First-principles data

monoclinic Li3Ba2TaN4 (space group C2/c) was studied in r2SCANh, where its V/N equals 15 A^3/atom. ThP2 (space group Pnma) was studied in r2SCAN, where its D_calc equals 7.39 g/cm^3, its decomposition energy ΔEd (compound minus competing phases) equals 31 meV per atom, its energy of cohesion equals 5.48 eV per atom and its N(EF) equals 0.11 per eV per atom.